Simulation summary

According to DFT (PBEsol), BaPbSr$_2$Hf$_4$O$_{12}$ [I4/mmm, tetragonal] (remark: doubtful: it includes the strain energy of another functional's geometry) has a ΔH$_f$ of -3.33 eV atom⁻¹.
According to RPBE, rock-salt cesium fluoride [Fm-3m, cubic] (remark: doubtful: it includes the strain energy of another functional's geometry) has a ΔH$_f$ of -2.51 eV atom⁻¹. When CsF (Fm-3m) is measured, the formation enthalpy is -131.67 kcal/mol, or -2.8549 eV/atom (298 K).
According to r2SCAN meta-GGA, wurtzite AlSb [P63mc] (remark: doubtful: it includes the strain energy of another functional's geometry) has a ΔH$_f$ of -0.25 eV atom⁻¹. Experimentally, AlSb (F-43m) has a formation enthalpy of -12.034 kcal/mol (298 K).
At the SevenNet-l3i5 (machine-learned potential) level, Ba$_4$Ti$_2$PtO$_{10}$ [Cmce, orthorhombic] shows a ΔH$_f$ of -2.61 eV atom⁻¹.
At the r²SCAN+D3(BJ) level, a 2D sheet of Sn$_3$S$_2$Se$_4$ [C2/m, monoclinic] (1L nanosheet) shows a ΔH$_f$ of -0.42 eV atom⁻¹.
According to DFT (PBE), Sc$_3$In$_2$GaN$_6$ [C2/m, monoclinic] has a ΔH$_f$ of -0.75 eV atom⁻¹.
At the PBE+D3(BJ) level, MnBiInTe$_4$ [R3m, rhombohedral] shows a ΔH$_f$ of -0.21 eV atom⁻¹.
According to DFT (PBE), HfTiN2 [P4/mmm] (remark: doubtful: it includes the strain energy of another functional's geometry) has a ΔH$_f$ of -1.71 eV atom⁻¹.